DFT results

| crystal | system | method | remark | energy relative to Ab Bc stacking [meV per unit cell] | vertical distance between the nearest atomic planes of adjacent layers [angstrom] |
|---|---|---|---|---|---|
| parallel bilayer of BN midway between Ab Bc and Ab Ca stacking | -1% in-plane biaxial strain, sites labeled bottom to top, uppercase for anions and lowercase for cations | LDA | not checked against measurements | 4.43 | 3.271 |